Computed values

Formula  Method  Remark  Result
Sc5Si3 on Si(111), with segregated Ir  DFT-r2SCAN  -  specific interfacial energy -0.12 J m⁻²
FePt (101) [P4/mmm]/Y2SiO5 (11-1) [C2/c]  r2SCAN+rVV10  this method failed a lab check: work of separation  work of interfacial separation 1.38 J m⁻²
MoTeSe on Mo0.5W0.5Te2  r2SCAN+rVV10 with HSE06 band edges  -  CBO (MoTeSe − Mo0.5W0.5Te2) -0.468 eV
Zr3Ge (110) [P42/n]/BaTiO3 (11-20) [R3m]  r2SCAN+rVV10  this method failed a lab check: work of separation  work of interfacial separation 2.49 J m⁻²